Crystal & Space group & System & Functional & Remark & Result & experiment \\
\hline
Ti3VCN3 & R3m & P substituting for N (site 2 of 3), 1 in 12 & DFT (PBEsol) & - & near-Fermi-level density of states (DOS, window half-width ≈ 0.4 eV) 0.394 states/eV per atom & - \\
tetragonal distrontium iridium tetroxide (Sr2IrO4) & I4/mmm & - & DFT (PBEsol) & - & near-Fermi-level density of states (DOS, window half-width ≈ 0.4 eV) 0.424 states/eV per atom; degree of spin polarisation around EF -1.16 %; maximum local spin moment 0.039 μ_B & Sr2IrO4 (I41/acd): ordered moment 0.3 μB (for Ir) \\
tetragonal As1 Si2 Sr5 & I4/mcm & neutral vacant strontium site (VSr) (8-fold site), supercell size: 32 atoms & DFT-LDA & - & near-Fermi-level density of states (DOS, window half-width ≈ 0.4 eV) 0.419 states/eV per atom & - \\
tetragonal Au5 Ge1 Zn4 & P4/mmm & - & DFT (PBEsol) & - & near-Fermi-level density of states (DOS, window half-width ≈ 0.4 eV) 0.247 states/eV per atom & - \\
Mn6FeCo5 & Immm & - & r2SCAN meta-GGA & doubtful: the cell isn't fully relaxed & near-Fermi-level density of states (DOS, window half-width ≈ 0.4 eV) 0.647 states/eV per atom; degree of spin polarisation around EF 62.91 %; maximum local spin moment 3.212 μ_B & - \\
TaWMoN3 & P3 & Sb substituting for Mo, 1 in 6 & HSE06 hybrid DFT & - & near-Fermi-level density of states (DOS, window half-width ≈ 0.4 eV) 0.437 states/eV per atom & - \\
tetragonal Ag1 Au1 Co4 Zr6 & I4/mmm & - & MS2 & doubtful: the cells may be in different spin or electronic states, so their differences needn't come from the stated change & near-Fermi-level density of states (DOS, window half-width ≈ 0.4 eV) 1.142 states/eV per atom & - \\
Mo3Ge4Si2 & C2/m & - & r2SCAN+SOC & - & near-Fermi-level density of states (DOS, window half-width ≈ 0.4 eV) 0.159 states/eV per atom & - \\
Sc3Ni7B2 & C2/m & - & rMS-RPBEl & - & near-Fermi-level density of states (DOS, window half-width ≈ 0.4 eV) 0.544 states/eV per atom & - \\
Zr2MoSi2 & P4/mbm & - & MS-B86bl & - & near-Fermi-level density of states (DOS, window half-width ≈ 0.4 eV) 0.386 states/eV per atom & - \\
SrPtAl6 & P4/mmm & neutral H interstitial, 32-atom cell & v2-sregTM & - & near-Fermi-level density of states (DOS, window half-width ≈ 0.4 eV) 0.277 states/eV per atom & - \\
orthorhombic C2 Ge3 & Imm2 & neutral interstitial hydrogen (H_i), supercell size: 30 atoms & r2SCAN meta-GGA & - & near-Fermi-level density of states (DOS, window half-width ≈ 0.4 eV) 0.077 states/eV per atom & - \\